transition-state theory on r2SCAN+rVV10 run on clean (111) facet of Pt, reaction [C5H6O2]H* + MoO2Cl2 → [C5H6O2]MoOCl2(OH)* at a full inhibitor layer of acetylacetone (enol) (bound by Hacac → C5H7O2* + ½ H2; 2.4 per nm²), at a gas pressure of 10 Pa, in a 1.67 nm² simulation cell (remark: not checked against measurements; with estimated vibrations) finished: log10 of the first-order pre-exponential factor for reaction of the adsorbed species in s⁻¹ at 400 °C = 13.2, log10 of the first-order rate constant for reaction of the adsorbed species, in s⁻¹, at 400 °C = 8.3